MoS2 (monolayer), one impact of a neutral 50 eV Ar atom, incident at 75° from the normal, on a line that passes 1.18 Å from S at the top and 0.63 Å from S at the top, slab at 0 K, depths below the host's highest atom, negative above it | r2SCAN molecular dynamics (remark: one trajectory, not a mean) | instantaneous projectile kinetic energy (t = 25.9 fs) 49.63 eV | instantaneous projectile kinetic energy (t = 30.1 fs) 49.43 eV | instantaneous projectile kinetic energy (t = 55.6 fs) 46.54 eV | instantaneous projectile kinetic energy (t = 61.7 fs) 42.85 eV | instantaneous projectile kinetic energy (t = 73.4 fs) 44.66 eV | instantaneous projectile kinetic energy (t = 95.6 fs) 45.03 eV
β-phase Si3N4(0001), clean and reconstructed, one impact of a neutral 35 eV Ar atom, incident along the normal, aimed at a point 0.1 Å from the middle of the widest gap between the top atoms, on a line that passes 0.24 Å from N 1.7 Å below the top and 1.54 Å from Si 1.9 Å below the top, slab at 0 K, depths below the host's highest atom, negative above it | r2SCAN molecular dynamics (remark: one trajectory, not a mean) | instantaneous projectile kinetic energy (t = 48.2 fs) 0.73 eV | instantaneous projectile kinetic energy (t = 90 fs) 0.27 eV | instantaneous projectile kinetic energy (t = 162.4 fs) 1.30 eV | instantaneous projectile kinetic energy (t = 184.4 fs) 3.00 eV | instantaneous projectile kinetic energy (t = 200.2 fs) 4.05 eV | instantaneous projectile kinetic energy (t = 229.6 fs) 4.35 eV
α-quartz SiO2(0001) with 9.7 geminal silanols per nm², after adding 2.8 HF per nm², one impact of a neutral 25 eV Ar atom, incident along the normal, on a line that passes 1.49 Å from H 2.4 Å above the top and 1.65 Å from O 1.6 Å above the top, slab at 0 K, at the moment of the greatest force on the projectile | r2SCAN molecular dynamics (remark: the total energy wasn't well conserved; one trajectory, not a mean) | kinetic energy E_kin of the bombarding particle 10.06 eV
dimerized Si0.5Ge0.5(100) (2×1) with one Cl adsorbed on every dimer atom, one impact of a neutral 25 eV Xe atom, incident along the normal, aimed at a point 0.1 Å from the highest Si atom, on a line that passes 0.64 Å from Cl 1.9 Å above the top and 0.10 Å from Si at the top, slab at 0 K, depths below the host's highest atom, negative above it | r2SCAN molecular dynamics (remark: one trajectory, not a mean) | instantaneous projectile kinetic energy (t = 63.2 fs) 7.98 eV | instantaneous projectile kinetic energy (t = 82.7 fs) 7.12 eV | instantaneous projectile kinetic energy (t = 210.9 fs) 0.03 eV | instantaneous projectile kinetic energy (t = 336.9 fs) 1.62 eV | instantaneous projectile kinetic energy (t = 456.9 fs) 1.76 eV | instantaneous projectile kinetic energy (t = 612.9 fs) 1.88 eV
unpassivated a-InGaZnO4, one impact of a neutral 5 eV F atom, incident along the normal, aimed at a point 0.1 Å from the highest In atom, on a line that passes 1.69 Å from O at the top and 0.10 Å from In 1.2 Å below the top, slab at 0 K, depths below the host's highest atom, negative above it | r2SCAN molecular dynamics (remark: the total energy wasn't well conserved; one trajectory, not a mean; a learned potential made the glass) | instantaneous projectile kinetic energy (t = 1.2 fs) 5.23 eV | instantaneous projectile kinetic energy (t = 9.8 fs) 5.47 eV | instantaneous projectile kinetic energy (t = 18.1 fs) 5.84 eV | instantaneous projectile kinetic energy (t = 26.3 fs) 4.28 eV | instantaneous projectile kinetic energy (t = 31.4 fs) 0.39 eV | instantaneous projectile kinetic energy (t = 42.1 fs) 2.69 eV
bare amorphous Al2O3, one impact of a neutral 15 eV Ar atom, incident along the normal, aimed at a point 0.1 Å from the middle of the widest gap between the top atoms, on a line that passes 0.60 Å from O 1.6 Å below the top and 1.78 Å from Al 1.7 Å below the top, slab at 0 K, depths below the host's highest atom, negative above it | r2SCAN molecular dynamics (remark: one trajectory, not a mean; a learned potential made the glass) | instantaneous projectile kinetic energy (t = 110.6 fs) 1.54 eV | instantaneous projectile kinetic energy (t = 131.6 fs) 2.36 eV | instantaneous projectile kinetic energy (t = 149.6 fs) 2.58 eV | instantaneous projectile kinetic energy (t = 167.6 fs) 2.60 eV | instantaneous projectile kinetic energy (t = 185.6 fs) 2.57 eV
adsorbate-free TiN(100), one impact of a neutral 25 eV Cl atom, incident along the normal, on a line that passes 1.08 Å from N at the top and 1.12 Å from Ti 0.2 Å below the top, slab at 0 K, depths below the host's highest atom, negative above it | r2SCAN molecular dynamics (remark: the total energy wasn't well conserved; one trajectory, not a mean) | instantaneous projectile kinetic energy (t = 0.7 fs) 27.83 eV | instantaneous projectile kinetic energy (t = 5.8 fs) 28.17 eV | instantaneous projectile kinetic energy (t = 10.9 fs) 27.34 eV | instantaneous projectile kinetic energy (t = 16.3 fs) 21.37 eV | instantaneous projectile kinetic energy (t = 21 fs) 10.60 eV | instantaneous projectile kinetic energy (t = 24.9 fs) 6.01 eV
isolated h-BN monolayer, one impact of a neutral 50 eV Ar atom, incident at 75° from the normal, on a line that passes 1.94 Å from N at the top and 1.56 Å from B at the top, slab at 0 K, depths below the host's highest atom, negative above it | r2SCAN molecular dynamics (remark: one trajectory, not a mean) | instantaneous projectile kinetic energy (t = 0.8 fs) 50.03 eV | instantaneous projectile kinetic energy (t = 5 fs) 50.02 eV | instantaneous projectile kinetic energy (t = 9.2 fs) 50.00 eV | instantaneous projectile kinetic energy (t = 13.4 fs) 49.96 eV | instantaneous projectile kinetic energy (t = 17.6 fs) 49.88 eV | instantaneous projectile kinetic energy (t = 21.8 fs) 49.72 eV
clean W(110) surface, one impact of a neutral 50 eV Ar atom, incident along the normal, aimed at a point 0.1 Å from the middle of the widest gap between the top atoms, on a line that passes 1.57 Å from W at the top and 1.73 Å from W at the top, slab at 0 K, depths below the host's highest atom, negative above it | r2SCAN molecular dynamics (remark: one trajectory, not a mean) | instantaneous projectile kinetic energy (t = 28.1 fs) 21.08 eV | instantaneous projectile kinetic energy (t = 34.8 fs) 16.00 eV | instantaneous projectile kinetic energy (t = 39.3 fs) 2.74 eV | instantaneous projectile kinetic energy (t = 61 fs) 5.40 eV | instantaneous projectile kinetic energy (t = 93 fs) 8.96 eV | instantaneous projectile kinetic energy (t = 112.5 fs) 9.30 eV
hydroxylated monoclinic HfO2(-111), with 2.3 terminal OH and 2.3 bridging OH per nm², after 4.6 exchanges per nm² of OH for F, one impact of a neutral 50 eV Ar atom, incident along the normal, aimed at a point 0.1 Å from the highest Hf atom, on a line that passes 1.88 Å from F 0.6 Å above the top and 0.10 Å from Hf 0.4 Å below the top, slab at 0 K, depths below the host's highest atom, negative above it | r2SCAN molecular dynamics (remark: the pseudopotentials make the closest collision's repulsion too high; one trajectory, not a mean) | instantaneous projectile kinetic energy (t = 26.8 fs) 12.97 eV | instantaneous projectile kinetic energy (t = 33.7 fs) 21.32 eV | instantaneous projectile kinetic energy (t = 40.1 fs) 21.65 eV | instantaneous projectile kinetic energy (t = 46.4 fs) 21.69 eV
O/Mo(110) (2×1), θ = 0.5 ML, threefold-hollow adsorption, one impact of a neutral 25 eV Ar atom, incident along the normal, aimed at a point 0.1 Å from the middle of the widest gap between the top atoms, on a line that passes 1.57 Å from Mo 0.1 Å below the top and 1.60 Å from Mo 0.1 Å below the top, slab at 0 K, depths below the host's highest atom, negative above it | r2SCAN molecular dynamics (remark: one trajectory, not a mean) | instantaneous projectile kinetic energy (t = 35.7 fs) 5.15 eV | instantaneous projectile kinetic energy (t = 68 fs) 0.41 eV | instantaneous projectile kinetic energy (t = 119 fs) 2.16 eV | instantaneous projectile kinetic energy (t = 137 fs) 2.48 eV | instantaneous projectile kinetic energy (t = 155 fs) 2.64 eV | instantaneous projectile kinetic energy (t = 191 fs) 2.66 eV
Si(100)-(2×1) with Br-saturated dimers (1 Br on each dimer Si), one impact of a neutral 25 eV Ne atom, incident along the normal, on a line that passes 0.93 Å from Br 2.1 Å above the top and 0.70 Å from Si at the top, slab at 0 K, depths below the host's highest atom, negative above it | r2SCAN molecular dynamics (remark: one trajectory, not a mean) | instantaneous projectile kinetic energy (t = 25.3 fs) 16.35 eV | instantaneous projectile kinetic energy (t = 30.5 fs) 17.26 eV | instantaneous projectile kinetic energy (t = 68.4 fs) 5.54 eV | instantaneous projectile kinetic energy (t = 113.5 fs) 5.87 eV | instantaneous projectile kinetic energy (t = 165.4 fs) 5.85 eV | instantaneous projectile kinetic energy (t = 208.8 fs) 5.89 eV